Q: What does OFR2 give for trigonal zirconium nitride (Zr₂N) (No. 164)?
A: The volume is 16 Å³ per atom.

Task: estimate the HSE06 hybrid DFT result for a neutral Y vacancy in hexagonal YNi₂Zn₃ intermetallic (No. 191) (36-atom cell).
Answer: density of states within about 0.4 eV of the Fermi level 0.427 states/eV per atom

Q: What does HSE06 hybrid DFT give for a Sb-for-Se substitution in monoclinic K₂HgSeTe (No. 11) (1 in 6)?
A: The lattice constant a is 8.604 Å, the lattice constant b is 4.532 Å, the lattice constant c is 10.61 Å, the mean distance from the doped site to its nearest neighbour is 2.649 Å and the change in volume per atom is 1.858 %.

Task: estimate the GFN1-xTB (tight binding) result for monoclinic Ge₁₁SiC₄ (No. 6).
Answer: calculated gap between filled and empty levels 0.000 eV

Task: estimate the DFT (PBEsol) result for a Cr-for-Si substitution in ZnSiO₃ ilmenite (1 in 8).
Answer: substitution energy 3.1 eV

Q: What does HSE06 hybrid DFT give for the (100) surface of TiIrAl2 (I-4m2) (9.7 Å film)?
A: The work function is 4.4 eV.

Task: estimate the DFT-LDA result for the (001) surface of AgCu3In (P-1) (18.2 Å film).
Answer: density of states within about 0.2 eV of the Fermi level 0.317 states/eV per atom

Task: estimate the OFR2 result for orthorhombic vanadium tungsten silicide (V₂WSi₆) (No. 21).
Answer: density of states within about 0.2 eV of the Fermi level 0.448 states/eV per atom

Task: estimate the PET-OMat-S (machine-learned potential) result for the (010) surface plane of orthorhombic Sc₃Ir₂Co intermetallic (No. 65) (6.7 Å film).
Answer: surface energy 1.7 J/m²

Q: What does DFT (PBEsol) give for a Sb-for-Au substitution (next to 9 Au and 3 Sn) in rhombohedral Au₅Sn intermetallic (No. 155) (1 in 20) (remark: doubtful)?
A: The density of states within about 0.4 eV of the Fermi level is 0.284 states/eV per atom.

Q: What does BEEF-vdW give for the orthorhombic CdHgSeTe(110) surface (No. 26) (7.7 Å film)?
A: The ionization potential is 5.5 eV.

Q: What does r2SCAN meta-GGA give for a neutral Sb-on-In antisite (site 1 of 3) in In3Ga4AlSb8 (Cm) (48-atom cell) (remark: doubtful: the moment doesn't fit the electron count, so bands are partly filled on this k-mesh)?
A: The net spin moment of the cell is 0.661 μB and the largest spin moment on one atom is 0.143 μB.